Simulation summary

With r²SCAN, we obtain for the (101) surface of RhPb2 [I4/mcm] (4.5 Å film) a density of states within about 0.2 eV of the Fermi level of 0.764 states/eV per atom.
Calculations on BiTaSe4 [Cm] with PBE yield a density of states within about 0.2 eV of the Fermi level of 0.342 states/eV per atom.